Simulation summary

triclinic Al3CuY3 in P-1, Si incorporated on the Al sublattice (Si(Al)) (next to 2 Al), substitution level 1/12 by HSE06 => electronic DOS in a window of about ±0.4 eV centered on the Fermi energy 0.564 states/eV per atom
hexagonal Au4Mg6Sr in P-6m2, neutral vacancy on the Au sublattice (V(Au)) (9-fold site), periodic cell with 33 atoms by HSE06 => electronic DOS in a window of about ±0.4 eV centered on the Fermi energy 0.372 states/eV per atom